DFT results

Q: What does r²SCAN+rVV10 give for a C atom (bonded to 3 H and Ga; one of 3 alike) of intact adsorbed GaMe3 on α-quartz SiO2(0001) with 9.7 geminal silanols per nm² (coverage 0.70 per nm²)?
A: The carbon–hydrogen bond length is 1.09 Å, the carbon–gallium bond length is 1.98 Å and the perpendicular height above the outermost heavy atom of the adsorbate-free substrate is 2.0 Å.

Task: estimate the r²SCAN+rVV10 result for a C atom (bonded to 2 H and C, and to O of the surface) of intact adsorbed C2H4 on InGaZnO4 (amorphous, 6.9 surface OH per nm²) (coverage 0.86 per nm²) (remark: one small patch, and a learned potential made the glass; the surface is metastable, as it has a lower form; a bond of the surface opens).
Answer: carbon–hydrogen bond length 1.09 Å, C–C bond length 1.53 Å, C–O(surf) bond length 1.44 Å and perpendicular height above the outermost heavy atom of the adsorbate-free substrate 0.8 Å

Q: What does r²SCAN+rVV10 give for a C atom (bonded to 2 H, C and S) of intact adsorbed EtSH on fluorinated (-111) face of monoclinic-phase HfO2 carrying 18.3 fluorine atoms per square nanometer (coverage 0.76 per nm²) (remark: the surface is metastable, as it has a lower form; a bond of the surface opens)?
A: The carbon–hydrogen bond length is 1.09 Å, the C–C bond length is 1.52 Å, the carbon–sulfur bond length is 1.83 Å and the perpendicular height above the outermost heavy atom of the adsorbate-free substrate is 1.3 Å.

Task: estimate the r²SCAN+rVV10 result for a C atom (bonded to H and 2 C; one of 4 alike) of intact adsorbed benzotriazole on bare NiSi(010), in the setting Pnma, whose b is the shortest axis (coverage 0.89 per nm²) (remark: the thin slab distorts; the surface is metastable, as it has a lower form).
Answer: carbon–hydrogen bond length 1.08 Å, C–C bond length 1.39 Å and perpendicular height above the outermost heavy atom of the adsorbate-free substrate 3.8 Å

Task: estimate the r²SCAN+rVV10 result for a C atom (bonded to 2 H, C and I) of intact adsorbed EtI on uncovered (110) face of molybdenum (coverage 0.89 per nm²) (remark: at best metastable, as a reacted form is lower).
Answer: carbon–hydrogen bond length 1.09 Å, C–C bond length 1.49 Å, carbon–iodine bond length 2.32 Å and perpendicular height above the outermost heavy atom of the adsorbate-free substrate 3.9 Å

Task: estimate the r²SCAN+rVV10 result for a C atom (in C6H19N2Si, which has no bond to the surface; bonded to 3 H and N; C-N 1.49 Å; one of 3 alike) of reacted SiMe2(NMe2)2 (turned into C6H19N2Si (with H from the slab, with no bond to the surface)) on Ru(0001) with one fcc-bound H atom per top-layer Ru atom (coverage 0.99 per nm²) (remark: other products may be lower).
Answer: carbon–hydrogen bond length 1.09 Å and perpendicular height above the outermost heavy atom of the adsorbate-free substrate 3.6 Å

Q: What does r²SCAN+rVV10 give for a C atom (in C4H12NSi; bonded to 3 H and C; one of 2 alike) of the adsorbed product of the step O-H* + SiH2(NEt2)2 → O-SiH2(NEt2)* + HNEt2 on hydroxylated monoclinic ZrO2(-111), with 4.5 bridging OH per nm² (coverage 0.75 per nm²) (remark: the product may have lower forms)?
A: The carbon–hydrogen bond length is 1.09 Å, the C–C bond length is 1.52 Å and the perpendicular height above the outermost heavy atom of the adsorbate-free substrate is 2.2 Å.

Task: estimate the r²SCAN+rVV10 result for a C atom (in C4H10Al; bonded to 3 H and C; one of 2 alike) of the adsorbed product of the step N-H* + AlEt3 → N-AlEt2* + C2H6 on β-Si3N4 (0001) facet functionalized with NH2 at 6.0/nm² and NH at 6.0/nm² (coverage 0.67 per nm²) (remark: the product may have lower forms).
Answer: carbon–hydrogen bond length 1.10 Å, C–C bond length 1.53 Å and perpendicular height above the outermost heavy atom of the adsorbate-free substrate 2.0 Å

Task: estimate the r²SCAN+rVV10 result for a C atom (bonded to 2 H and 2 C; one of 2 alike) of intact adsorbed BuSH on uncovered (111) face of copper (coverage 1.14 per nm²).
Answer: carbon–hydrogen bond length 1.10 Å, C–C bond length 1.52 Å and perpendicular height above the outermost heavy atom of the adsorbate-free substrate 3.5 Å

Q: What does r²SCAN+rVV10 give for a C atom (bonded to 3 H and C; C-C 1.53 Å; one of 8 alike) of gaseous (N,N'-diisopropylacetamidinato)copper dimer ([Cu(iPr-amd)]2) (isolated molecule)?
A: The carbon–hydrogen bond length is 1.09 Å.

Q: What does r²SCAN+rVV10 give for a C atom (in C4H4; bonded to H and 2 C, and to 2 W of the surface) of reacted thiophene (split into C4H4 (on W) and S (on W)) on uncovered (110) face of tungsten (coverage 0.88 per nm²) (remark: other products may be lower)?
A: The carbon–hydrogen bond length is 1.09 Å, the C–C bond length is 1.44 Å, the length of the shortest bond from carbon to surface tungsten is 2.63 Å, the maximum C–W bond distance to the substrate is 2.65 Å and the perpendicular height above the outermost heavy atom of the adsorbate-free substrate is 2.3 Å.

Task: estimate the r²SCAN+rVV10 result for a C atom (bonded to 2 H, C and Ga; one of 3 alike) of intact adsorbed GaEt3 on amorphous Al2O3 with 7.2 OH per nm² (coverage 0.90 per nm²) (remark: one small patch, and a learned potential made the glass; the surface is metastable, as it has a lower form).
Answer: carbon–hydrogen bond length 1.10 Å, C–C bond length 1.53 Å, carbon–gallium bond length 1.99 Å and perpendicular height above the outermost heavy atom of the adsorbate-free substrate 1.2 Å

Task: estimate the r²SCAN+rVV10 result for a C atom (in C2H6Si; bonded to 3 H and Si; one of 2 alike) of reacted SiMe3Cl (split into C2H6Si (on Ru), CH3 (on Ru) and Cl (on Al and Ru)) on clean (110)-oriented RuAl surface (coverage 1.00 per nm²) (remark: other products may be lower).
Answer: carbon–hydrogen bond length 1.09 Å, carbon–silicon bond length 1.89 Å and perpendicular height above the outermost heavy atom of the adsorbate-free substrate 3.3 Å

Q: What does r²SCAN+rVV10 give for a C atom (in CH3; bonded to 3 H, and to Si of the surface) of reacted AlMe2Cl (split into CH3AlCl (on Si) and CH3 (on Si)) on p(2×2) asymmetric-dimer reconstruction of clean Si(100) (coverage 0.85 per nm²) (remark: other products may be lower)?
A: The carbon–hydrogen bond length is 1.09 Å, the C–Si(surf) bond length is 1.88 Å and the perpendicular height above the outermost heavy atom of the adsorbate-free substrate is 1.5 Å.

Q: What does r²SCAN+rVV10 give for a C atom (bonded to H, N and 2 C; C-N 1.46 Å, C-C 1.52 to 1.53 Å) of gaseous N,N'-diisopropylacetamidine (HiPr-amd) (isolated molecule)?
A: The carbon–hydrogen bond length is 1.09 Å.

Q: What does r²SCAN+rVV10 give for a C atom (in CHO; bonded to H and O, and to O of the surface) of reacted HCHO (split into CHO (on Ir and O) and H (on Ir)) on 0.25 ML O(fcc)/Ir(111)-(2×2) (coverage 0.98 per nm²) (remark: other products may be lower)?
A: The carbon–hydrogen bond length is 1.10 Å, the carbon–oxygen bond length is 1.26 Å, the C–O(surf) bond length is 1.26 Å and the perpendicular height above the outermost heavy atom of the adsorbate-free substrate is 1.4 Å.

Task: estimate the r²SCAN+rVV10 result for a C atom (bonded to 3 H and C) of intact adsorbed EtOH on bare NiAl(110) (coverage 1.08 per nm²).
Answer: carbon–hydrogen bond length 1.09 Å, C–C bond length 1.51 Å and perpendicular height above the outermost heavy atom of the adsorbate-free substrate 3.6 Å

Q: What does r²SCAN+rVV10 give for a C atom (in CH3O3S; bonded to 3 H and S) of the adsorbed product of the step OH* + MeSO3H → O3SMe* + H2O on hydroxylated (0001) slab of wurtzite ZnO (bridging OH: 5.6 nm⁻²) (coverage 0.92 per nm²) (remark: the slab has an unscreened polarization field; the product may have lower forms)?
A: The carbon–hydrogen bond length is 1.09 Å, the carbon–sulfur bond length is 1.76 Å and the perpendicular height above the outermost heavy atom of the adsorbate-free substrate is 2.9 Å.